Calculations on orthorhombic Cs2CuMnI3Cl3 (Fmm2) with HSE (remark: doubtful: it includes the strain energy of another functional's geometry) yield an enthalpy of mixing ΔH_mix from the I4/mmm end members Cs2CuMnCl6 and Cs2CuMnI6 of -12.33 meV/atom.

With r²SCAN, we obtain for Cs2CuMnI5Cl (Fmm2) (remark: doubtful: the cell and its end members may not have kept one structure) an enthalpy of mixing ΔH_mix from the I4/mmm end members Cs2CuMnCl6 and Cs2CuMnI6 of 3.639 meV/atom.

With r²SCAN, we obtain for orthorhombic Cs2CuMnI2Cl4 (Fmmm) (remark: doubtful: the cell and its end members may not have kept one structure) an enthalpy of mixing ΔH_mix from the I4/mmm end members Cs2CuMnCl6 and Cs2CuMnI6 of 20.73 meV/atom.